compound & symmetry & case & method & remark & electron affinity [eV] \\
\hline
Al1 Cs3 P2(0 0 1) & P2$_{1}$/c & top layer Cs, then Cs, P, Cs, P, Cs, Cs and Al, from the bulk band edges & r2SCAN+rVV10 & - & 0.57 \\
perovskite NaNiF$_{3}$(0 1 0) & - & top layer F, then Ni, from the bulk band edges & DFT-HSE06 & - & 1.60 \\
As2 B1 K3(1 1 0) & C2/c & top layer KAs, then K, from the bulk band edges & r2SCAN+rVV10 & - & 1.36 \\
C$_{5}$H$_{10}$ErNO$_{8}$(1 0 1) & P2$_{1}$ & top layer O (out of NO$_{2}$), then 2 O (out of C$_{2}$H$_{5}$O$_{2}$), a half-occupied layer of H, C, C$_{2}$H$_{5}$ (out of C$_{2}$H$_{5}$O$_{2}$), NO (out of NO$_{2}$) and 2 O, from the bulk band edges & r2SCAN+rVV10 & 4f levels left out & 2.73 \\
H2 O5 Sr3 V2(1 0 1) & Immm & top layer H, then Sr and H, from the bulk band edges & DFT-r2SCAN & - & 1.53 \\
N6 W1 Zr3(1 1 0) & Cmc2$_{1}$ & top layer N, then ZrN, from the bulk band edges & DFT-r2SCAN & - & 3.52 \\
LiB13C2 & Imma & (011) surface, ending in Li over 2 B, from the bulk band edges & DFT-r2SCAN & - & 1.84 \\
Al2 Ca3 O8 Ti1(1 0 $\bar{1}$) & P2$_{1}$ & top layer CaAl, then O, from the bulk band edges & DFT-r2SCAN & - & 1.71 \\
Cu1 Ga1 O3 S1 Sr2(1 0 0) & P4/nmm & top layer Cu1 Ga1 O3 S1 Sr2, then Cu1 Ga1 O3 S1 Sr2, from the bulk band edges & DFT-r2SCAN & - & 2.24 \\
B1 C4 Na1 O8(1 0 1) & Cmcm & top layer a half-occupied layer of O, then a half-occupied layer of O, a half-occupied layer of C, a half-occupied layer of NaB, a half-occupied layer of C, a half-occupied layer of O, a half-occupied layer of O and 2 O, from the bulk band edges & DFT-HSE06 & - & 3.58 \\
B4 Ba7 S13(0 1 0) & C2/c & top layer S, then 2 S, from the bulk band edges & DFT-HSE06 & - & 2.00 \\
Ca2 O6 Pt1 Rh1(0 0 1) & C2/m & top layer CaO, then O, from the bulk band edges & DFT-r2SCAN & - & 3.40 \\
HgWO4 & C2/c & (110) surface, ending in half a plane of Hg over O, from the bulk band edges & DFT-r2SCAN & - & 4.62 \\
Al22 Gd1 O34(0 0 1) & P$\bar{1}$ & top layer a half-occupied layer of GdO$_{2}$, then 2 Al, from the bulk band edges & DFT-r2SCAN & - & 2.93 \\
As2 Ca1 Ga2(10$\bar{1}$1) & P6$_{3}$/mmc & top layer a half-occupied layer of CaGa$_{2}$, then Ga, from the bulk band edges & DFT-r2SCAN & - & 3.03 \\
Ca1 O2 Zn1(1 1 0) & Pna2$_{1}$ & top layer O, then Zn, O and Ca, from the bulk band edges & DFT-HSE06 & - & 1.94 \\